r2SCAN gives the As_Si-v_C associate in 4H-SiC (space group P6_3mc, No. 186) (4H, q = -1, sites: C (4 Si at 1.89 Å) and Si (4 C at 1.89–1.90 Å)) (remark: such values missed their lab check) an initial-state C 1s binding-energy shift from the perfect crystal (mean over 2 atoms 2.5 Å from the defect's centre, the lower in value of 2 sorts there) of 0.03 eV, an initial-state C 1s binding-energy shift from the perfect crystal (one atom 2.5 Å from the defect's centre, the higher in value of 2 sorts there) of 0.23 eV, an initial-state C 1s binding-energy shift from the perfect crystal (mean over 2 atoms 3.1 Å from the defect's centre, the lower in value of 2 sorts there) of -0.42 eV, an initial-state C 1s binding-energy shift from the perfect crystal (mean over 2 atoms 3.1 Å from the defect's centre, the higher in value of 2 sorts there) of -0.07 eV, an initial-state C 1s binding-energy shift from the perfect crystal (mean over 2 atoms 3.3 Å from the defect's centre) of -0.55 eV and an initial-state C 1s binding-energy shift from the perfect crystal (one atom 3.8 Å from the defect's centre) of -0.57 eV.